Calculated properties

Compound, Theory, d(Ta-F) for the reacting bond of reactant 1 [Å], Mayer bond order of the first reactant's reacting tantalum–fluorine bond, First reactant's Hirshfeld charge on tantalum [e], d(Si–Cl) of the reacting bond in the second reactant [Å], Si–Cl Mayer bond order in the second reactant (reacting bond), Hirshfeld charge of the silicon atom in the second reactant [e]
gas-phase ligand exchange between TaF₅ and SiCl(CH₃)₃ to form TaClF₄ and SiF(CH₃)₃, ωB97X-D3(BJ), 1.85, 1.07, 1.04, 2.08, 1.09, 0.39